DFT results

At the HSE06-D3(BJ)//r2SCAN+rVV10 level, the reaction O-Fe(iPr-amd)* + H2O → O-Fe(OH)* + HiPr-amd (co-reactant's ligand exchange; following O-H* + Fe(iPr-amd)2 → O-Fe(iPr-amd)* + HiPr-amd; the grafted Fe is bonded to one O and one OH of the surface; iPr-amd = N,N'-diisopropylacetamidinato) on low-cristobalite SiO2(101) with 4.9 single silanol groups per square nanometre (A = 1.63 nm² per surface cell) (remark: not checked against measurements) shows an adsorption energy of the reactant before it reacts (negative values mean binding) of -0.79 eV, a reaction energy ΔE, separated reactants → separated products of 0.81 eV, an energy of reaction from isolated reactants to isolated products, at the best site identified of 0.40 eV, a reaction energy from separated reactants to adsorbed products, before desorption of -0.99 eV and an energy of desorption of the gaseous product of 1.81 eV.